At the r2SCAN+rVV10 level, an inhibitor layer of trimethylamine (bound by NMe3 → C3H8N* + ½ H2) on bare Ru(0001) (1.57 nm² cell, 0.6 molecules per nm²) shows a fraction of the surface covered by the molecules' van der Waals spheres of 0.18, a diameter of the widest opening of 9.8 Å and a mean height of the molecules' top atoms above the surface of 4.0 Å.